PaP (space group Fm-3m) was studied in r2SCAN, where its colour CIELAB (L*) equals 58, its colour CIELAB (a*) equals 7, its colour CIELAB (b*) equals -10 and its colour CIELAB (C*) equals 12.
trigonal La₄Ag₃Au₂ (space group P3̄m1, no. 164) was studied in r2SCAN, where its elastic constant (C11) equals 100 GPa, its elastic constant (C12) equals 63.0 GPa, its elastic constant (C13) equals 41.9 GPa, its elastic constant (C33) equals 68.7 GPa, its elastic constant (C44) equals 15.0 GPa and its elastic constant (C14) equals 2.1 GPa.
Within r2SCAN, tetragonal Ni₅Zn₂Sn (space group I4/mmm, no. 139) is found to have an electrons per atom (filled shells, Sn 5p) of 3.1 and a band centre from the Fermi level (filled shells, Sn 5p) of -4.48 eV.
Within r2SCAN+rVV10, monoclinic CuSbTe (space group C2/m, no. 12) is found to have a mean Bader charge (Cu) of 0.15 e, a mean Bader charge (Sb) of 0.19 e and a mean Bader charge (Te) of -0.34 e.
Within r2SCAN, weberite-type Sm₃TaO₇ (space group C222₁, no. 20) is found to have a mean electron effective mass of 1.60 electron masses.
tetragonal La₂Rh₅As₂ (space group P4/mmm, no. 123) was studied in r2SCAN, where its states at the Fermi level equals 0.30 per eV per atom.
rhombohedral cadmium cyanamide (space group R3̄m, no. 166) was studied in r2SCAN, where its electrons per atom (filled shells, Cd 4d) equals 9.9, its band centre from the valence band top (filled shells, Cd 4d) equals -7.50 eV, its electrons per atom (filled shells, C 2p) equals 1.9, its band centre from the valence band top (filled shells, C 2p) equals -5.11 eV, its electrons per atom (filled shells, N 2p) equals 4.1 and its band centre from the valence band top (filled shells, N 2p) equals -3.88 eV.
cubic Sr₄CrNb₃O₁₂ (space group Im3̄m, no. 229) was studied in r2SCAN+U, where its unscreened plasma energy of free electrons equals 2.42 eV, its lowest plasmon equals 1.52 eV, its width of clear window above plasmon equals 1.49 eV, its sunlight absorbed by an opaque piece equals 74 %, its daylight through a 10 nm film equals 95 % and its mean interband ε2 from 800 to 2500 nm equals 5.4.
Within r2SCAN, orthorhombic Sr₂ZnIn₂ (space group Amm2, no. 38) is found to have a states at the Fermi level per eV per atom of its element (Sr 4d) of 0.58, a states at the Fermi level per eV per atom of its element (Zn 3d) of 0.007, a states at the Fermi level per eV per atom of its element (In 5s) of 0.034 and a states at the Fermi level per eV per atom of its element (In 5p) of 0.56.
Within r2SCAN, Y4NiAg (space group F-43m) is found to have a nearest neighbours (Y–Ni) of 2.78 Å, a nearest neighbours (Ag–Ag) of 3.06 Å and a nearest neighbours (Y–Ag) of 3.21 Å.
trigonal ZnAlB (space group P3̄m1, no. 164) was studied in r2SCAN, where its field gradient Vzz (Zn) equals -5.14 ×10²¹ V/m², its field gradient's asymmetry (Zn) equals 0.00, its quadrupole coupling size (Zn) equals 15.2 MHz, its highest NQR line (Zn) equals 4.55 MHz, its field gradient Vzz (Al) equals -0.79 ×10²¹ V/m² and its field gradient's asymmetry (Al) equals 0.00.
Within r2SCAN, Ba2Au4AlGe3 (space group P-4m2) is found to have a unscreened plasma energy of free electrons of 4.65 eV, a least unscreened plasma energy over polarisations of 3.80 eV, a lowest plasmon of 11.90 eV, a plasmonic quality −ε1/ε2 at 633 nm of 0.08, a sunlight absorbed by an opaque piece of 41 % and a daylight through a 10 nm film of 30 %.
Within r2SCAN+rVV10 shifted to the HSE06 gap, tetragonal Cs₂PuI₂Br₄ (space group I4/mmm, no. 139) is found to have a theoretical onset above band gap of 0.46 eV, an onset of direct absorption at 10 per μm of 2.81 eV, a direct absorption at 589 nm of 0.00 per μm and an efficiency of an ideal solar cell 0.5 μm thick by direct absorption of 13.1 %.
monoclinic C₁₀H₂₂N₄O₁₀ (space group C2, no. 5) was studied in r2SCAN+rVV10, where its elastic constant (C46) equals -0.7 GPa.
Within r2SCAN+rVV10, triclinic C₂₂H₂₆F₄I₂N₄O₂ (space group P1̄, no. 2) is found to have a bulk over shear modulus of 2.15, a longitudinal sound speed of 3.32 km/s, a transverse sound speed of 1.78 km/s, a mean sound speed of 1.99 km/s, a Debye temperature of 277 K and a minimum lattice thermal conductivity of 0.84 W/(m K).
Within r2SCAN, tetragonal ordered BaPd₂As₁.₅P₀.₅ (space group P4̄m2, no. 115) is found to have a mean Bader basin volume (Ba) of 24.1 Å³, a mean Bader basin volume (Pd) of 19.4 Å³, a mean Bader basin volume (As) of 21.0 Å³ and a mean Bader basin volume (P) of 19.1 Å³.
Within r2SCAN, orthorhombic Ca₃GaAlSi₂ (space group Imm2, no. 44) is found to have a formation energy of -0.6 eV per atom.
Within r2SCAN, Sc4Pd2CuAg (space group R-3m) is found to have a field gradient Vzz (Pd) of -0.11 ×10²¹ V/m², a field gradient's asymmetry (Pd) of 0.00, a quadrupole coupling size (Pd) of 1.68 MHz, a highest NQR line (Pd) of 0.504 MHz, a field gradient Vzz (Cu) of 0.66 ×10²¹ V/m² and a field gradient's asymmetry (Cu) of 0.00.
monoclinic LiTlFeCl₅ (space group C2/c, no. 15) was studied in r2SCAN+U+rVV10, where its distance to the next valence band of its spin equals 0.01 eV.
Nb2MnRu (space group P4/mmm) was studied in r2SCAN, where its shear modulus equals 86.9 GPa, its Young's modulus equals 233 GPa, its Poisson ratio equals 0.34, its density equals 9.48 g/cm³, its hydrostatic bulk modulus equals 243 GPa and its universal anisotropy index equals 0.17.
Within r2SCAN+U, orthorhombic CuNi₃O₄ (space group Cmmm, no. 65) is found to have a nearest neighbours (Cu–O) of 2.00 Å and a nearest neighbours (Ni–O) of 2.01 Å.
Within r2SCAN, SrZn (space group Pm-3m) is found to have a permittivity at 633 nm (ε1) of -7.4 and a permittivity at 633 nm (ε2) of 12.
tetragonal MgTiPd₂Cu₂Al₂ (space group P4̄m2, no. 115) was studied in r2SCAN, where its permittivity at 633 nm (ε1) equals 2.7 and its permittivity at 633 nm (ε2) equals 17.
tetragonal Cs₂PdCl₂F₄ (space group I4/mmm, no. 139) was studied in HSE06, where its theoretical least direct gap equals 2.95 eV and its theoretical band gap with spin-orbit coupling equals 2.85 eV.